Calculated properties

r2SCAN+rVV10 predicts that Zn substituting for Ni in BiNiF6 in R-3 (1 in 4) (remark: doubtful: the cells may differ in a second way, such as a distortion that only some of them made, so their differences needn't come from the stated change) has a net spin moment of the cell of 2.026 μB and a largest spin moment on one atom of 0.870 μB.

GGA-PBEsol predicts that substitutional Co on the Cu site in Cu3N (copper(I) nitride) in Pm-3m (1 in 24) has a net spin moment of the cell of 2.05 μB and a largest spin moment on one atom of 1.494 μB.

rVV10 gives substitutional Ag on the Fe site in K2FeGeTe4 in I-42m (1 in 4) a net spin moment of the cell of 13 μB and a largest spin moment on one atom of 3.294 μB.

r²SCAN gives substitutional Zn on the Pd site (4-fold site) in La2FePd3As4 in C222 (1 in 9) (remark: not the ground state; doubtful) a net spin moment of the cell of 7.645 μB.

CAM-B3LYP gives substitutional P on the O site (next to 1 Al) in Ca3Al2O6 (tricalcium aluminate) in I4/mmm (1 in 30) a net spin moment of the cell of 1 μB and a largest spin moment on one atom of 0.450 μB.

r²SCAN gives the neutral P vacancy (4-fold site) in Na3Ca3InP4 in P63mc (44-atom cell) (remark: doubtful: the moment doesn't fit the electron count, so bands are partly filled on this k-mesh) a net spin moment of the cell of 0.778 μB and a largest spin moment on one atom of 0.033 μB.

GGA-PBEsol predicts that the neutral Sn vacancy (site 1 of 2) in TiSn2Pt2Se10 in P3m1 (45-atom cell) has a net spin moment of the cell of 0.000 μB and a largest spin moment on one atom of 0.000 μB.

GGA-PBEsol gives substitutional Mn on the Te site in TeO2 (tellurium dioxide) in P212121 (1 in 8) a net spin moment of the cell of 2.998 μB and a largest spin moment on one atom of 2.514 μB.